Formula; System; Theory; Remark; O 1s binding energy relative to the average for oxygen in the defect-free film [eV]
low-density a-InGaZnO₄ model with ρ = 5.53 g·cm⁻³; "O atom (neighbours Ga at 1.81 Å (which has 4 O), In at 2.11 Å (6 O), In at 2.34 Å (5 O); 3.36 Å from the defect) at an O vacancy (charge +2; the missing O was bonded to 1 Ga and 2 Zn; nearest metals Zn at 2.3 Å, Ga at 2.3 Å, Ga at 3.0 Å, Zn at 3.2 Å and Ga at 3.8 Å)"; r²SCAN ΔSCF; "not checked against measurements; a learned potential made the glass; includes a lasting rearrangement of the glass; without the cell's charged background, about 0.2 eV higher per unit of positive charge"; -0.16